Within PBEsol+SOC, PdNi3 (space group C2/m, no. 12) (FM spin arrangement) is found to have a DOS within ~0.2 eV of EF of 1.644 states/eV per atom, a maximum local spin moment of 0.693 μB and a maximum on-site orbital magnetic moment (absolute value) of 0.055 μB.
Within r²SCAN, CoNi5O8 (space group F-43m, no. 216) ((111) biaxial strain, ε = +2%) (remark: doubtful: the cells may be in different spin or electronic states, so their differences needn't come from the stated change) is found to have a total magnetic moment per atom of 0.71 Bohr magnetons per atom.
Within r²SCAN, ZnHfO3 (space group R3c, no. 161) is found to have an average electron effective mass of 0.41 m₀.
Within HSE, WCo4Ir4 (space group Cm, no. 8) is found to have a DOS within ~0.2 eV of EF of 0.370 states/eV per atom, a spin polarization near the Fermi level of -7.76 % and a maximum local spin moment of 2.115 μB.
Within GGA-PBEsol, TaNbMn (space group Imma) (spins alternating (001) planes) is found to have an average volume per atom of 15.5 Å³ per atom.
Within r²SCAN, Co5Ag3 (space group Pmm2, no. 25) is found to have a spin polarization near the Fermi level of -63.17 % and a maximum local spin moment of 2.040 μB.
Within PET-OMat-S (machine-learned potential), Co2AuSn4 (space group R-3m, no. 166) (P = 2.5 GPa) is found to have an average volume per atom of 19.4 Å³ per atom.
Within WC, Nb3Mo2Al (space group P4/mmm, no. 123) is found to have a DOS within ~0.2 eV of EF of 0.605 states/eV per atom.
Within MACE-MPA-0 (machine-learned potential), Cd4SnTe5 (space group I4/mmm) is found to have a lowest optical phonon frequency at Γ (imaginary shown as negative) of 23.42 cm⁻¹.
RbCrTeO6 (space group P312, no. 149) (P = 15 GPa) was studied in r2SCAN+SOC, where its total magnetic moment per atom equals 0.11 Bohr magnetons per atom.
Within GGA-PBEsol, Hf3Co4Ga (space group P4/mmm) is found to have a total magnetic moment per atom of 0.18 Bohr magnetons per atom.
Within DFT-LDA, BiF3 (space group P63/mmc, no. 194) (remark: doubtful) is found to have a hole effective mass (harmonic mean over directions) of 1.817 m₀.
NbCu2 (space group Immm, no. 71) was studied in GGA-PBEsol, where its lowest optical phonon frequency at Γ (imaginary shown as negative) equals 126.3 cm⁻¹.
Cu6In2BiSb (space group P-6m2, no. 187) was studied in r²SCAN, where its lattice constant a equals 4.429 Å, its c equals 10.56 Å, its mass per unit volume equals 8.717 g/cm³ and its average nearest-neighbor distance ⟨dNN⟩ equals 2.554 Å.
Within HSE, Ru7Rh2Ni (space group P3m1, no. 156) is found to have an E_form of 0.06 eV per atom.
ScCo2C (space group P6222, no. 180) (P = 7.5 GPa) was studied in DFT-LDA, where its DOS within ~0.4 eV of EF equals 0.854 states/eV per atom.